First-principles data

La3AlCrS7 (P21) | r2SCAN and PBEsol+U | C11: 107 GPa | C12: 46.1 GPa | C13: 39.9 GPa | C22: 74.9 GPa | C23: 50.0 GPa | C33: 109 GPa
Al3CrO6 (Pc) | r2SCAN+U and HSE06 | C44: 162 GPa | C55: 164 GPa | C66: 138 GPa | C15: 5.9 GPa | C25: 6.4 GPa | C35: 8.7 GPa